{"formula": "amorphous InGaZnO4 of low density (5.53 g/cm³)", "case": "O atom (bonded to 2 In, 1 Ga and 1 Zn at 1.82 to 2.49 Å), defect-free, quenched sample 2", "xc": "r²SCAN", "remark": "such values missed their lab check; a learned potential made the glass", "quadrupole coupling C_Q of ¹⁷O [MHz]": 2.96, "field-gradient asymmetry η": 0.79}